Simulation summary

Task: estimate the HSE06 hybrid DFT result for a (11-20) slab of rhombohedral BaPtZnIn [R3m, No. 160] (9.0 Å film) (remark: doubtful).
Answer: density of states within about 0.2 eV of the Fermi energy 0.498 states/eV per atom

Q: What does r²SCAN+SOC give for a (110) slab of monoclinic Ba2Sr8Mg [C2/m, No. 12] (18.2 Å film)?
A: The density of states within about 0.2 eV of the Fermi energy is 1.351 states/eV per atom.

Task: estimate the OFR2 result for tetragonal HfTaAg [P4/nmm, No. 129].
Answer: density of states within about 0.2 eV of the Fermi energy 0.842 states/eV per atom

Task: estimate the DFT-LDA result for a (100) slab of orthorhombic TiV5 [Cmmm, No. 65] (10.8 Å film).
Answer: density of states within about 0.2 eV of the Fermi energy 1.700 states/eV per atom